Simulation summary

Formula	Symmetry	Functional	ΔEf [eV/atom]
rhombohedral TaW₂MoTcO₁₅	R3c, rhombohedral	DFT-r2SCAN	-2.13